PBE predicts that B2 TiCo [Pm-3m, cubic] has a calculated electronic band gap of 0.00 eV. Experimentally, it has a band gap of 0 eV (a metal, no gap).
PBEsol predicts that a (010)-oriented surface of orthorhombic MnCrAs2 [Pmc21, orthorhombic] (6.1 Å thick) has a calculated electronic band gap of 0.00 eV.
PBE gives a neutral vacant Ge site in trigonal Si2CGe [P3m1, trigonal] (36-atom simulation cell) a density of electronic states g(E) within roughly 0.4 eV on either side of the Fermi level of 0.176 states/eV per atom.
r²SCAN gives an In-for-Hf substitution in orthorhombic ordered Hf0.5Zr0.5O2 [Pban, orthorhombic] (1 in every 4 substituted) a cell length a of 5.115 Å, a lattice constant b of 5.194 Å, a c-axis lattice parameter of 5.106 Å, a ⟨dNN⟩ (dopant site, 4-fold coordination) of 2.113 Å and a ΔV_atom/V_atom of 1.649 %.
PBE gives a Mo-for-W substitution in orthorhombic WB4 (tungsten tetraboride) [Immm, orthorhombic] (doped at 1 in 6, biaxially strained by +1.5% in the (001) plane) a density of electronic states g(E) within roughly 0.4 eV on either side of the Fermi level of 0.107 states/eV per atom.
r²SCAN gives a (11-20)-oriented surface of rhombohedral AlBi2TiO6 [R-3, rhombohedral] (11.1 Å thick) an electron affinity χ of 3.20 eV.
PBEsol gives a Cl-for-N substitution (site 1 of 3) in rhombohedral ordered Hf0.6Zr0.4N [R-3m, rhombohedral] (20% Cl doping) a cell length a of 3.184 Å, a c-axis lattice parameter of 43.93 Å, a ⟨dNN⟩ (dopant site, 6-fold coordination) of 2.828 Å and a ΔV_atom/V_atom of 11.56 %.
PBEsol gives Al substituting for Si (site 1 of 2) in α-Si3N4 [P31c] (1 in 12) a substitution energy of 1.82 eV.
PBE gives a (010)-oriented surface of FeB-type NiY (4.1 Å thick) (remark: doubtful) a density of electronic states g(E) within roughly 0.2 eV on either side of the Fermi level of 0.465 states/eV per atom.
PET-OMAD-S+D3(BJ) (machine-learned potential) gives a Cd-for-Al substitution in tetragonal ordered AlSb0.5As0.25P0.25 [P-42m, tetragonal] (1 in every 16 substituted) a substitution energy of 0.85 eV.
rSCAN predicts that rhombohedral AgSnSe2 (silver tin diselenide) [R-3m, rhombohedral] has a density of electronic states g(E) within roughly 0.4 eV on either side of the Fermi level of 0.265 states/eV per atom.
LDA predicts that triclinic ordered Ga2Te2.5S0.5 [P1, triclinic] has a hole effective mass mh* harmonically averaged over directions of 0.624 m₀.
PBE predicts that the (110) surface of PtInAl [F-43m] (4.4 Å film) has a workfunction of 4.03 eV.
PBE predicts that tetragonal Nb3B2 [P4/mbm, tetragonal] has a cell length a of 6.212 Å, a c-axis lattice parameter of 3.297 Å, a calculated density of 7.840 g/cc, a mean nearest-neighbour (NN) spacing of 2.231 Å and an average distance between Nb and its 6 nearest neighbours of 2.527 Å. Experiment gives Nb3B2 (P4/mbm) a = 6.185, c = 3.28 Å (tetragonal) and a density of 7.99 g/cm³ (D5a, tetragonal, calculated from lattice constants, X-ray).
RPBE gives a film, in (11-20) orientation, of AlGa2P2Sb (film thickness ~8 Å, plane indexed on the ordered lattice, Bi replacing the outermost Sb atoms) an ionization energy of 4.73 eV.
PBE predicts that a (100)-oriented surface of orthorhombic Mg3NP [Pnma, orthorhombic] (11.8 Å thick) has a surface energy per unit area of 1.04 J/m2.